Simulation summary

According to DFT-r2SCAN, an In atom (bonded to 4 O and 1 H; to 4 O without the defect; 2.01 Å from the defect) at interstitial H (charge -1; as H on metal; nearest metals Zn at 1.8 Å, In at 2.0 Å, In at 3.3 Å, In at 3.3 Å and In at 3.4 Å) in amorphous In-Zn oxide (In:Zn = 5:1) (remark: such values missed their lab check, which had only other elements; a learned potential made the glass; usually not the lowest form at this charge) has a ¹¹⁵In NQCC (C_Q) of -210 MHz and a quadrupolar asymmetry parameter η_Q of 0.23. At the TASK level, an N vacancy near the interface of Si3N4 on the polar faces of Al0.25Ga0.75N (1.2 Å into the amorphous Si3N4 from interface 1, the metal face, (0001), of Al0.25Ga0.75N against Si3N4) (remark: one site in one model; the same calculation in HSE06 missed its lab check) shows a +1/0 trap level above the Al₀.₂₅Ga₀.₇₅N valence band edge of 2.59 eV and a 0/-1 trap level above the Al₀.₂₅Ga₀.₇₅N valence band edge of 2.73 eV. At the DFT-HSE06 level, Cd_Ga-Mg_Ga in GaN (charge 0, spin 1, about Cs symmetry, nucleus: Ga with 4 N at 1.93 to 1.96 Å, 5.2 Å from the atom with the most spin) (remark: the isotropic part lacks core polarization) shows a ⁶⁹Ga isotropic hyperfine coupling of -42.4 MHz and an axial hyperfine coupling constant b of ⁶⁹Ga (with A∥ = a + 2b) of 0.93 MHz. At the harmonic transition-state theory on r2SCAN+rVV10//rev-vdW-DF2 level, the SiH₄* → SiH₃* + H* step on an Rh(111) slab with 2.5 Me-amd per nm² already adsorbed (1.57 nm² cell, Me-amd: N,N'-dimethylacetamidinate) (remark: the same calculation in rev-vdW-DF2 missed its lab check on clean surfaces' barriers; it may split as it lands; the path may rise further; only an estimate, as no saddle converged; the slab's lower magnetic state isn't used) shows a log10 k_f(200 °C) in s⁻¹ of 10.9, a log10 k_f(300 °C) in s⁻¹ of 11.0 and a log10 k_f(400 °C) in s⁻¹ of 11.1.